Simulation summary

compound, space group, system, theory, result
B₂CoFe, #38, -, SevenNet-0 (machine-learned potential), softest optical mode frequency at q = 0 (negative if unstable) 182.1 cm^-1
V2Os, P-3m1, -, SevenNet-l3i5 (machine-learned potential), softest optical mode frequency at q = 0 (negative if unstable) 56.81 cm^-1
Cl₆NiZn, #148, -, SevenNet-0 (machine-learned potential), softest optical mode frequency at q = 0 (negative if unstable) 66.15 cm^-1
Nb₃Se₈W, #187, -, GFN1-xTB (tight binding), softest optical mode frequency at q = 0 (negative if unstable) -29.49 cm^-1
AgAuK₂Te₂, #187, -, HSE06 hybrid DFT, softest optical mode frequency at q = 0 (negative if unstable) 30.56 cm^-1
Ge₂NiPtZr₂, #160, -, DFT (PBEsol), softest optical mode frequency at q = 0 (negative if unstable) 102.3 cm^-1
CoPtSi, P63/mmc, -, SevenNet-l3i5 (machine-learned potential), softest optical mode frequency at q = 0 (negative if unstable) -122.8 cm^-1
Co2AgCu2, I4mm, -, PET-OMat-S (machine-learned potential), softest optical mode frequency at q = 0 (negative if unstable) 87.53 cm^-1
LiAlTe2, I-42d, on the lattice of LiGaTe2, DFT (PBEsol), softest optical mode frequency at q = 0 (negative if unstable) 44.84 cm^-1; average high-frequency dielectric constant 6.319; mean long-wavelength refractive index 2.514; ne − no 0.067
GaTiZn, #194, -, HSE12s, softest optical mode frequency at q = 0 (negative if unstable) 76.70 cm^-1
Cu₄La₂P₃, #119, -, r2SCAN meta-GGA, softest optical mode frequency at q = 0 (negative if unstable) 13.53 cm^-1
ILa₂O₄Yb, #123, -, DFT (PBEsol), softest optical mode frequency at q = 0 (negative if unstable) 44.65 cm^-1